compound & space group & case & theory & remark & result \\
\hline
LaIrRhPt3 & Imma & - & r2SCAN & - & density of electronic states g(E) within roughly 0.4 eV on either side of the Fermi level 0.702 states/eV per atom; arithmetic mean of the Voigt and Reuss shear moduli 86.35 GPa; Young's modulus (Voigt–Reuss–Hill average) 226.8 GPa; ν$_H$ 0.313; aggregate compressional wave velocity V$_P$ 4.526 km/s; shear sound speed (polycrystalline) 2.360 km/s \\
Ca6In2O & Fm-3m & - & PBEsol & - & computed energy gap 0.0 eV \\
hexagonal tungsten trioxide & P6/mmm, No. 191 & under biaxial strain of +2% in the (11$\bar{2}$0) plane & r2SCAN & - & E(ε) − E(0) 17.94 meV atom⁻¹; half-trace of the in-plane stress tensor (compression negative) 9.550 GPa \\
ZnPbSe$_2$ & P4/mmm, No. 123 & - & PET-OMat-S (machine-learned potential) & - & arithmetic mean of the Voigt and Reuss shear moduli 24.82 GPa; Young's modulus (Voigt–Reuss–Hill average) 63.81 GPa; c$_{11}$ 81.45 GPa; c$_{12}$ 45.76 GPa; c$_{13}$ 21.16 GPa; c$_{33}$ 107.2 GPa \\
CdHgS$_2$ & R3m, No. 160 & - & r2SCAN & - & lowest zone-center optical phonon frequency (negative if imaginary) 28.50 1/cm \\
Li$_4$HF$_3$ & Pm$\bar{3}$m, No. 221 & ε = +1.5% along [111], all other strain components zero & r2SCAN & doubtful: the differences between the cells may be largely numerical noise or rounding & direction-averaged hole mass m$_h$ (harmonic mean) 2.079 m0 \\
NiPd$_2$Fe$_4$Mn & P4/mmm, No. 123 & uniaxial strain ∥ [100]: -1.2% & PBEsol & - & density of electronic states g(E) within roughly 0.2 eV on either side of the Fermi level 0.909 states/eV per atom; spin polarisation in the vicinity of the Fermi level -10.04 %; highest spin moment of any atom 2.862 μB; E(ε) − E(0) 1.586 meV atom⁻¹; uniaxial stress (tension positive) -2.312 GPa \\
HfCdF$_6$ & P4/mmm, No. 123 & P4/mmm ordered phase, 33% dissimilar pairs & PET-OMAD-S (machine-learned potential) & - & ΔE relative to the Fm$\bar{3}$m configuration 248.1 meV atom⁻¹ \\